{"compound": "clean Mo(110)", "system": "band of the antisymmetric deformation of CH3 bonded to Si (2 modes per cell) at the reacting site after the step SiHMe3 → SiMe3* + H*, 1.1 nm² cell", "method": "PBEsol", "remark": "such values missed their lab check in r2SCAN+rVV10; the product may have lower forms", "intensity-weighted average harmonic wavenumber [1/cm]": 1373}
{"compound": "α-gallium nitride", "system": "calcium–beryllium defect pair (Ca_Ga–Be_i), charge +1, C1 but nearly Cs symmetry, local vibrational mode: the 5th highest of 9 found about its light atoms, in a phonon gap", "method": "r²SCAN", "remark": "its lab check passed, but had no case like this; further local modes may be missing", "harmonic wavenumber ν̃ [1/cm]": 513}
{"compound": "hydroxylated m-HfO2(-111) with 2.3 terminal and 2.3 bridging OH groups per nm²", "system": "band of the Si-O stretch of O bonded to three Hf and Si (one mode per cell) at the reacting site after the step O-H* + SiCl4 → O-SiCl3* + HCl, 1.3 nm² cell", "method": "rev-vdW-DF2", "remark": "such values missed their lab check in r2SCAN+rVV10; the product may have lower forms", "band position (harmonic approximation) [1/cm]": 550}
{"compound": "α-cristobalite SiO2(101) surface with 4.9 single silanol groups per nm²", "system": "band of the torsion of OH bonded to Si (one mode per cell) at the reacting site after the step Hf-O-H* + AlMe3 → Hf-O-AlMe2* + CH4 (earlier: HfCl4 binds at O-H and loses Cl as HCl, then H2O replaces the grafted group's Cl with OH, releasing HCl (three times)), 1.6 nm² cell", "method": "r2SCAN+rVV10", "remark": "such values missed their lab check in r2SCAN+rVV10; the product may have lower forms", "band position (harmonic approximation) [1/cm]": 860}
{"compound": "rhombohedral LaAlO3", "space_group": "R-3c", "system": "N on O's site next to a vacancy of O, charge +3, C1 symmetry, further mode above the host's phonon bands: the 2nd highest of 3, largest on an O with 2 Al and 3 La as neighbours", "method": "r²SCAN", "harmonic wavenumber ν̃ [1/cm]": 846}
{"compound": "2H-tungsten diselenide", "system": "molybdenum–hydrogen defect pair (Mo_W–H_i), 2H polytype, at the measured lattice, charge +1, Cs symmetry, local vibrational mode: the highest of 3 found about its light atoms", "method": "r²SCAN", "harmonic wavenumber ν̃ [1/cm]": 1353, "harmonic frequency with the defect's H replaced by D [1/cm]": 958}
{"compound": "C", "space_group": "Fd-3m", "system": "interstitial C next to interstitial C, charge 0, C1 symmetry, local vibrational mode: the 2nd highest of 5 found about its light atoms", "method": "HSE06 at r2SCAN's lattice", "remark": "the defect has a further local mode, which wasn't calculated", "harmonic wavenumber ν̃ [1/cm]": 1881}
{"compound": "hexagonal lanthana", "system": "hydrogen–oxygen defect pair (H_i–O_i), charge -1, at a 6-fold site of O, C2h symmetry, local vibrational mode: the 5th highest of 5, mostly of atoms other than the defect's H and O", "method": "r²SCAN", "remark": "its lab check passed, but had no case like this; the structure may be metastable in r2SCAN; may lie within the host's longitudinal optical band", "harmonic wavenumber ν̃ [1/cm]": 566, "ω_harm (¹⁶O→¹⁸O at defect O) [1/cm]": 565}